We ran DFT-PBE on Al$_{3}$GaSb$_{4}$ [P$\bar{4}$3m] and found that its calculated band gap is 0.40 eV. We ran rev-vdW-DF2 on HfTe$_{2}$ (hafnium ditelluride) [P$\bar{3}$m1] (uniaxial strain ∥ [0001]: +2.4%, transverse dimensions constant) and found that its lowest optical phonon frequency at Γ (imaginary shown as negative) is 87.77 cm⁻¹. When PbTiO$_{3}$ (PTO) [R3m] is calculated with DFT-PBEsol, the E$_{form}$ is -2.41 eV/atom. Measurements on PbTiO3 (macedonite, P4mm) find a formation enthalpy of -1198.7 kJ/mol (298.15 K). We ran DFT (r2SCAN) on MgB2I8 [P-3m1] and found that its calculated minimum direct band gap is 1.192 eV.